Computed values

crystal & symmetry & case & method & energy change on substituting a proton for a hole [eV] \\
\hline
orthorhombic calcium titanium oxide & - & H$_{i}$ center & derived from the study of a defect (r2SCAN, against HSE06's band edges), and from the study of self-trapping (r2SCAN, with the carrier's self-interaction removed) & -1.28 \\
Ca$_{3}$Al$_{3}$SbSi$_{2}$O$_{14}$ & P321 & - & derived from the study of a defect (r2SCAN, against HSE06's band edges), and from the study of self-trapping (r2SCAN, with the carrier's self-interaction removed) & -1.29 \\
CaZnSi$_{3}$O$_{8}$ & P$\bar{1}$ & - & derived from the study of a defect (r2SCAN, against HSE06's band edges), and from the study of self-trapping (r2SCAN, with the carrier's self-interaction removed) & -1.24 \\
Sr2GeO4 & Pna21 & - & derived from the study of a defect (r2SCAN, against HSE06's band edges), and from the study of self-trapping (r2SCAN, with the carrier's self-interaction removed) & -1.15 \\